Simulation summary

Crystal	Space group	Case	Method	Computed electronic band gap [eV]	experiment
triclinic Ag2Zn2AlInSe6	P1, #1	-	HSE12s	1.4	-
tetragonal Ti3Nb3C4N2	P4mm, #99	-	r²SCAN+SOC	0.0	-
rhombohedral LaSbO3	R3m, #160	-	hybrid DFT (HSE06)	4.8	-
hexagonal BaHSCl	P6_3mc, #186	-	rMGGAC	4.4	-
tetragonal W2TaB2	P4/mbm, #127	-	hybrid DFT (HSE06)	0.0	-
tetragonal Rb2HfClBr5	I4mm, #107	-	hybrid DFT (HSE06)	4.3	-
rhombohedral SrMgZn2	R-3m, #166	on the lattice of SrMgCu2	DFT (r2SCAN)	0.0	-
rhombohedral CdZr2N	R-3m, #166	-	MS-PBEl	0.0	-
rhombohedral Na2SrPbBr6	R3, #146	-	hybrid DFT (HSE06)	4.8	-
rhombohedral CdZn4SSe4	R3m, #160	-	GAM	0.8	-
tetragonal AlInN2	P-4m2, #115	-	PBE0	2.9	Al0.5In0.5N (alloy, wurtzite, P63mc): optical gap 2.56 eV (film, sputtered on sapphire, degenerate n-type 10^20-10^21 cm-3, Burstein-Moss shifted)
monoclinic YNbSe4	C2/c, #15	-	mTASK	0.4	-